r²SCAN gives Hf4Ru7Si6 (space group Im-3m) a real part ε_1 of the complex permittivity for 633 nm light of 24 and an absorptive part ε_2 of the complex permittivity for 633 nm light of 17.
r²SCAN+rVV10 predicts that BaSb2O4 (space group C2/m, #12) has a bulk-to-shear modulus ratio of 2.67, a speed of longitudinal sound waves of 2.68 km/s, a transverse elastic wave velocity v_t of 1.34 km/s, an average elastic wave velocity v_m of 1.50 km/s, a Debye temperature of 163 K and a minimum lattice thermal conductivity κ_min of 0.40 W/m-K.
r²SCAN+U predicts that Fe3Cr2P6TeO24 (space group R3, #146) has a Te 5s electron count per atom (filled states) of 1.7, an occupied Te 5s band center relative to the valence band maximum of -10.43 eV, a Te 5p electron count per atom (filled states) of 1.8, an occupied Te 5p band center relative to the valence band maximum of -7.44 eV, an O 2p electron count per atom (filled states) of 5.0 and an occupied O 2p band center relative to the valence band maximum of -4.98 eV.
r²SCAN predicts that Y2CoNiGe4 (space group Amm2, #38) has a R(450 nm) of 45 %, a R(550 nm) of 43 %, a R(633 nm) of 46 % and a R(650 nm) of 47 %.